Simulation summary

the aqueous cleavage of the Si-C bond of Si(OH)3-CH2Si(OH)3 (a cluster model of SiC or SiCO) by acid hydrolysis with H3O⁺ (3 further explicit waters, etchant at 1 mol/L, dissociative path) was studied in ωB97M-V/SMD//B3LYP-D4 (remark: this method missed its lab check; probably too high, as the hydronium must stay beside the bond), where its activation free energy at 25 °C (largest rise from the reactants or any earlier minimum) equals 164.2 kJ/mol, its base-10 logarithm of the per-bond Eyring rate in s⁻¹ at 25 °C and an etchant concentration of 1 mol L⁻¹ equals -16.0 and its log k2 (Eyring, per bond, k2 in M⁻¹ s⁻¹, 25 °C, infinite dilution) equals -16.0.
HF/H3O⁺-mediated cleavage of the Nb–N bond in aqueous solution (oxidised niobium nitride surface modelled as a NbO(OH)2-NHNbO(OH)2 cluster) (3 additional explicit water molecules, 1 M preassociated etchant, incoming ligand binds to the metal first) was studied in r2SCAN-D4/SMD//B3LYP-D4 (remark: this method missed its lab check; the metal has fewer neighbors than in many solids, so may react far more easily than its film; the metal may hold too few waters; ωB97M-V's barriers on metals are below measured ones; forms with a further bridge, which can be much lower, were left out), where its activation free energy at 25 °C (largest rise from the reactants or any earlier minimum) equals 31.7 kJ/mol and its log10 k (Eyring, per bond, k in s⁻¹, 25 °C, 1 M preassociated etchant) equals 7.2.